First-principles data

We ran DFT (PBEsol) on S4 V5 [I4/m] and found that its shear modulus is 90 GPa and its Young's modulus is 226 GPa. We ran the study of adsorption in BEEF-vdW (on RPBE's structures) on the (010) facet of Bi1 C1 Zr3 [Cmcm] and found that its spread of the adsorption energy of CO over BEEF-vdW's ensemble is 0.34 eV. We ran the study of adsorption in HSE06 (starting from r2SCAN's structures) on the (0001) facet of corundum-type Mg4Ta2O9 [P-3c1] and found that its adsorption energy of OH by HSE06 is 2.13 eV. We ran r2SCAN+rVV10 on Sb4 Sc5 Se1 [Immm] and found that its volume is 24 Å³/atom. We ran DFT (r2SCAN) on Ba1 Ni2 Zn1 [Pmma] and found that its net moment is 0.0 μB/atom. When the (130) facet of Cd1 Cs1 Dy1 Te3 [Cmcm] is calculated with r2SCAN+rVV10, the surface energy is 0.4 J/m2. When the (110) facet of O4 Sn2 Ti1 [P4_2/mbc] is calculated with r2SCAN+rVV10, the semilocal electron affinity is 3.47 eV and the semilocal ionisation energy is 4.68 eV. When Ni1 Os1 Sb4 [P2_1] is calculated with DFT (r2SCAN), the shear modulus is 68 GPa and the Young's modulus is 169 GPa. We ran r2SCAN+rVV10 on the (010) facet of Au3 N20 O56 Sb1 [P-1] (remark: may be polar) and found that its surface energy is 0.2 J/m2. We ran HSE06+D3 on Cd1 P1 S1 Se2 [C2/m] and found that its net moment is 0.0 μB/atom. We ran hybrid DFT (HSE06) on Bi4 P2 Te3 [P-3m1] and found that its calculated least direct gap is 0.39 eV and its calculated band gap with spin-orbit coupling is 0.06 eV. We ran DFT (r2SCAN) on the (011) facet of Cu4 Ge2 Sn2 Tb3 [Immm] (remark: on (011), C next to Tb, H to Ge and Tb) and found that its barrier to splitting gaseous CH4 in r2SCAN is 0.985 eV, its barrier to splitting adsorbed CH4 in r2SCAN is 1.29 eV, its transition-state energy for splitting CH4 in r2SCAN is 0.99 eV and its energy of CH4's fragments side by side in r2SCAN is 0.61 eV.